Compound; Symmetry; Theory; Formation energy [eV per atom]
BHS; P3m1, #156; DFT-r2SCAN; -0.39
NdOs₃Si₃Th; Pmmn, #59; DFT-r2SCAN; -0.64
Fe4Co3O2; I4/mmm; DFT-PBE; -0.38
Al₆Fe₆Gd; Immm, #71; DFT-r2SCAN; -0.32
TiNbZn6; Fm-3m; DFT-r2SCAN; -0.22
AgIn₂LiSe₄; I4̄, #82; r2SCAN+rVV10; -0.76
CoGa₂Mn; P3̄m1, #164; DFT-r2SCAN; -0.22
Rb2NiBr6; P2/m; r2SCAN+rVV10; -1.11
Cl₂H₃P; R3m, #160; r2SCAN+D4; -0.46
RbSn; P-43m; DFT-r2SCAN; -0.18
CsF₄Ti; P4/nmm, #129; DFT-r2SCAN; -3.53
NaAgO2; C2/c; DFT-r2SCAN; -0.73